First-principles data

Q: What does HSE give for UPtSb in P63/mmc (remark: doubtful: this method may have relaxed the cell to another structure than the given one)?
A: The density of states within about 0.2 eV of the Fermi level is 0.638 states/eV per atom.

Q: What does GGA-PBEsol give for In2Bi3Sb in P-6m2 (-4.5% uniaxial strain along [0001]) (remark: doubtful: the k-mesh, or the interpolation on it, may be too coarse)?
A: The density of states within about 0.2 eV of the Fermi level is 0.461 states/eV per atom, the energy relative to the unstrained cell is 22.51 meV/atom and the uniaxial stress, positive in tension is -6.473 GPa.

Task: estimate the r²SCAN result for IrCu3 in C2/m (+2% biaxial strain in the (001) plane).
Answer: density of states within about 0.2 eV of the Fermi level 0.635 states/eV per atom, mean Fermi velocity 3.944 10⁵ m/s, energy relative to the unstrained cell 5.129 meV/atom and mean in-plane stress, positive in tension 3.128 GPa

Q: What does r²SCAN give for Zn4C in Pm-3m?
A: The density of states within about 0.2 eV of the Fermi level is 0.308 states/eV per atom.

Q: What does vdW-DF-cx give for TaPtS4 in P2/m (at 1 GPa)?
A: The density of states within about 0.2 eV of the Fermi level is 0.539 states/eV per atom.

Task: estimate the HSE result for AuAg in P21/m (on the lattice of AuIn).
Answer: density of states within about 0.2 eV of the Fermi level 0.258 states/eV per atom

Task: estimate the HSE result for CaLa3Se4 in Cmmm.
Answer: density of states within about 0.2 eV of the Fermi level 0.387 states/eV per atom

Task: estimate the HSE result for MoRu in R-3m (on the lattice of MoAg).
Answer: density of states within about 0.2 eV of the Fermi level 0.789 states/eV per atom and mean Fermi velocity 7.181 10⁵ m/s

Task: estimate the HLE17 result for TiNbNi2Zn2 in P-3m1 (-0.75% biaxial strain in the (0001) plane).
Answer: density of states within about 0.2 eV of the Fermi level 0.647 states/eV per atom

Q: What does TM give for 1T-vanadium(IV) telluride (-0.5% uniaxial strain along [0001])?
A: The density of states within about 0.2 eV of the Fermi level is 0.760 states/eV per atom, the mean Fermi velocity is 2.329 10⁵ m/s, the spin polarisation near the Fermi level is 54.56 % and the largest spin moment on one atom is 1.208 μB.

Task: estimate the r²SCAN result for RbSmO2 in R-3m (-0.75% uniaxial strain along [0001]).
Answer: density of states within about 0.2 eV of the Fermi level 1.321 states/eV per atom, mean Fermi velocity 0.246 10⁵ m/s, spin polarisation near the Fermi level 100 % and largest spin moment on one atom 4.882 μB

Task: estimate the GGA-PBEsol result for Ta5V2 in R-3m.
Answer: density of states within about 0.2 eV of the Fermi level 1.428 states/eV per atom

Task: estimate the LDA result for TlIrS2 in P63/mmc.
Answer: density of states within about 0.2 eV of the Fermi level 0.260 states/eV per atom, shear modulus (Hill average) 25.78 GPa, Young's modulus (Hill average) 70.03 GPa, elastic constant C11 147.9 GPa, elastic constant C12 81.18 GPa and elastic constant C13 66.14 GPa

Task: estimate the optB88-vdW result for Hf4Si2CN in P-3m1.
Answer: density of states within about 0.2 eV of the Fermi level 0.360 states/eV per atom

Q: What does r²SCAN+D4 give for CdGa2SiO6 in P-6m2?
A: The density of states within about 0.2 eV of the Fermi level is 0.060 states/eV per atom.

Task: estimate the r²SCAN result for Ti6NiAl in Pm-3 (+0.5% biaxial strain in the (001) plane).
Answer: density of states within about 0.2 eV of the Fermi level 1.260 states/eV per atom, energy relative to the unstrained cell 0.487 meV/atom and mean in-plane stress, positive in tension 1.043 GPa

Q: What does AM05 give for Ti2VSi3 in Amm2 (-0.5% biaxial strain in the (010) plane)?
A: The density of states within about 0.2 eV of the Fermi level is 0.658 states/eV per atom, the energy relative to the unstrained cell is 0.477 meV/atom and the mean in-plane stress, positive in tension is -1.123 GPa.

Q: What does rSCAN give for Ag2Cd3Sn in C2/m?
A: The density of states within about 0.2 eV of the Fermi level is 0.307 states/eV per atom.

Q: What does r²SCAN give for Ca2RuRhO6 in C2/m (remark: doubtful)?
A: The density of states within about 0.2 eV of the Fermi level is 0.618 states/eV per atom.

Task: estimate the HSE result for CoNi3GeSi3 in R3 (+3% biaxial strain in the (0001) plane, other dimensions held).
Answer: density of states within about 0.2 eV of the Fermi level 0.218 states/eV per atom, energy relative to the unstrained cell 26.11 meV/atom and mean in-plane stress, positive in tension 11.40 GPa

Task: estimate the BEEF-vdW result for Ti5CuAl4 in P4/mmm.
Answer: density of states within about 0.2 eV of the Fermi level 0.895 states/eV per atom

Q: What does r²SCAN give for Y2CoNi4Si3 in P-4m2 (at 2 GPa)?
A: The density of states within about 0.2 eV of the Fermi level is 0.622 states/eV per atom, the spin polarisation near the Fermi level is -11.66 % and the largest spin moment on one atom is 1.923 μB.

Task: estimate the GGA-PBEsol result for Y2Pd6In in P-3m1 (remark: doubtful).
Answer: density of states within about 0.2 eV of the Fermi level 0.384 states/eV per atom

Q: What does r²SCAN give for Ag5Zn3 in P2/m?
A: The density of states within about 0.2 eV of the Fermi level is 0.233 states/eV per atom, the shear modulus (Hill average) is 28.37 GPa, the Young's modulus (Hill average) is 78.00 GPa, the Poisson's ratio (Hill average) is 0.375, the longitudinal speed of sound in a polycrystal is 3.852 km/s and the transverse speed of sound in a polycrystal is 1.725 km/s.

Task: estimate the GGA-PBEsol result for TaV2Si6 in C222 (at 2.5 GPa).
Answer: density of states within about 0.2 eV of the Fermi level 0.488 states/eV per atom

Task: estimate the GGA-PBEsol result for ZnSe (zinc(II) selenide) in P63/mmc.
Answer: density of states within about 0.2 eV of the Fermi level 0.159 states/eV per atom, mean Fermi velocity 3.525 10⁵ m/s, shear modulus (Hill average) 11.71 GPa, Young's modulus (Hill average) 33.54 GPa, elastic constant C11 110.2 GPa and elastic constant C12 73.77 GPa
Experimentally, ZnSe (F-43m) has a shear modulus of 29 GPa (polycrystal, 298 K) and a Young's modulus of 70.3 GPa.

Q: What does AM05 give for Y4AuZn in P4/mmm?
A: The density of states within about 0.2 eV of the Fermi level is 1.402 states/eV per atom.

Q: What does HSE give for YPo in P63/mmc?
A: The density of states within about 0.2 eV of the Fermi level is 0.562 states/eV per atom, the shear modulus (Hill average) is 25.47 GPa, the Young's modulus (Hill average) is 66.45 GPa, the elastic constant C11 is 84.23 GPa, the elastic constant C12 is 37.40 GPa and the elastic constant C13 is 44.39 GPa.

Task: estimate the vdW-DF2 result for GdCr4C4 in I4/m.
Answer: density of states within about 0.2 eV of the Fermi level 0.861 states/eV per atom, spin polarisation near the Fermi level -3.44 % and largest spin moment on one atom 6.703 μB

Q: What does LDA+SOC give for HgMnTe2 in P3m1 (on the lattice of HgZnTe2)?
A: The density of states within about 0.2 eV of the Fermi level is 0.362 states/eV per atom, the mean Fermi velocity is 2.457 10⁵ m/s and the largest spin moment on one atom is 4.128 μB.

Q: What does r²SCAN+SOC give for BaAg2InSe4 in I-42m?
A: The density of states within about 0.2 eV of the Fermi level is 0.333 states/eV per atom.

Q: What does GGA-PBEsol give for TiTa2SiC4 in R3m?
A: The density of states within about 0.2 eV of the Fermi level is 0.228 states/eV per atom.